Calculations on Sc$_{2}$Mg$_{2}$Ni$_{3}$ [R$\bar{3}$m] with r2SCAN yield a Sc 3d contribution to N(E$_{F}$) in states per eV per Sc atom of 0.75 and a Ni 3d contribution to N(E$_{F}$) in states per eV per Ni atom of 0.29.
Calculations on YScZn$_{4}$ [Immm] with r2SCAN yield an Y 4d contribution to N(E$_{F}$) in states per eV per Y atom of 1.13, a Sc 3d contribution to N(E$_{F}$) in states per eV per Sc atom of 1.12 and a Zn 3d contribution to N(E$_{F}$) in states per eV per Zn atom of 0.013.
Calculations on MgPd$_{2}$Au$_{5}$ [Pbam] with r2SCAN yield a Pd 4d contribution to N(E$_{F}$) in states per eV per Pd atom of 0.15 and an Au 5d contribution to N(E$_{F}$) in states per eV per Au atom of 0.075.
With r2SCAN+rVV10, we obtain for K8BaSe6 [I-42m] a Ba 5d contribution to N(E$_{F}$) in states per eV per Ba atom of 0.099 and a Se 4p contribution to N(E$_{F}$) in states per eV per Se atom of 0.57.
With r2SCAN, we obtain for Ti6CuAl3 [P21/m] a Ti 3d contribution to N(E$_{F}$) in states per eV per Ti atom of 0.74, a Cu 3d contribution to N(E$_{F}$) in states per eV per Cu atom of 0.11 and an Al 3p contribution to N(E$_{F}$) in states per eV per Al atom of 0.18.
Calculations on NbW$_{2}$Mo$_{3}$ [Cmmm] with r2SCAN yield a Nb 4d contribution to N(E$_{F}$) in states per eV per Nb atom of 0.39, a W 5d contribution to N(E$_{F}$) in states per eV per W atom of 0.31 and a Mo 4d contribution to N(E$_{F}$) in states per eV per Mo atom of 0.38.
With r2SCAN, we obtain for VMn$_{3}$Co$_{4}$ [I4/mmm] a V 3d contribution to N(E$_{F}$) in states per eV per V atom of 0.35, a Mn 3d contribution to N(E$_{F}$) in states per eV per Mn atom of 0.14 and a Co 3d contribution to N(E$_{F}$) in states per eV per Co atom of 0.083.
Calculations on La2Ni3ZnGa4 [P-4m2] with r2SCAN yield a La 5d contribution to N(E$_{F}$) in states per eV per La atom of 0.95, a La 4f contribution to N(E$_{F}$) in states per eV per La atom of 0.097, a Ni 3d contribution to N(E$_{F}$) in states per eV per Ni atom of 0.69, a Zn 3d contribution to N(E$_{F}$) in states per eV per Zn atom of 0.020, a Ga 4s contribution to N(E$_{F}$) in states per eV per Ga atom of 0.049 and a Ga 4p contribution to N(E$_{F}$) in states per eV per Ga atom of 0.69.
Calculations on Y$_{2}$Sn [Pnma] with r2SCAN yield an Y 4d contribution to N(E$_{F}$) in states per eV per Y atom of 0.62, a Sn 5s contribution to N(E$_{F}$) in states per eV per Sn atom of 0.005 and a Sn 5p contribution to N(E$_{F}$) in states per eV per Sn atom of 0.096.
Calculations on Sc$_{2}$CoCu$_{2}$ [I4/mmm] with r2SCAN yield a Sc 3d contribution to N(E$_{F}$) in states per eV per Sc atom of 0.42, a Co 3d contribution to N(E$_{F}$) in states per eV per Co atom of 0.19 and a Cu 3d contribution to N(E$_{F}$) in states per eV per Cu atom of 0.048.
Calculations on Ba3InSb2O9 [P-3m1] with r2SCAN yield a Ba 5d contribution to N(E$_{F}$) in states per eV per Ba atom of 0.001, an In 5s contribution to N(E$_{F}$) in states per eV per In atom of 0.034, an In 5p contribution to N(E$_{F}$) in states per eV per In atom of 0.020, a Sb 5s contribution to N(E$_{F}$) in states per eV per Sb atom of 0.13, a Sb 5p contribution to N(E$_{F}$) in states per eV per Sb atom of 0.029 and an O 2p contribution to N(E$_{F}$) in states per eV per O atom of 0.030.
Calculations on Ba$_{2}$NiPt$_{6}$Si [R$\bar{3}$m] with r2SCAN yield a Ba 5d contribution to N(E$_{F}$) in states per eV per Ba atom of 0.12, a Ni 3d contribution to N(E$_{F}$) in states per eV per Ni atom of 0.85, a Pt 5d contribution to N(E$_{F}$) in states per eV per Pt atom of 0.31 and a Si 3p contribution to N(E$_{F}$) in states per eV per Si atom of 0.22.
With r2SCAN, we obtain for Ca$_{3}$AgGe$_{3}$ [Cmcm] a Ca 3d contribution to N(E$_{F}$) in states per eV per Ca atom of 0.11, an Ag 4d contribution to N(E$_{F}$) in states per eV per Ag atom of 0.052, a Ge 4s contribution to N(E$_{F}$) in states per eV per Ge atom of 0.013 and a Ge 4p contribution to N(E$_{F}$) in states per eV per Ge atom of 0.19.
With r2SCAN, we obtain for Ca$_{5}$Au$_{2}$ [C2/c] a Ca 3d contribution to N(E$_{F}$) in states per eV per Ca atom of 0.60 and an Au 5d contribution to N(E$_{F}$) in states per eV per Au atom of 0.036.
With r2SCAN, we obtain for Mg$_{5}$AgIn [P4/mmm] an Ag 4d contribution to N(E$_{F}$) in states per eV per Ag atom of 0.019, an In 5s contribution to N(E$_{F}$) in states per eV per In atom of 0.062 and an In 5p contribution to N(E$_{F}$) in states per eV per In atom of 0.59.
Calculations on BaCuSb2 [P4/nmm] with r2SCAN+rVV10 yield a Ba 5d contribution to N(E$_{F}$) in states per eV per Ba atom of 0.47, a Cu 3d contribution to N(E$_{F}$) in states per eV per Cu atom of 0.19, a Sb 5s contribution to N(E$_{F}$) in states per eV per Sb atom of 0.017 and a Sb 5p contribution to N(E$_{F}$) in states per eV per Sb atom of 0.64.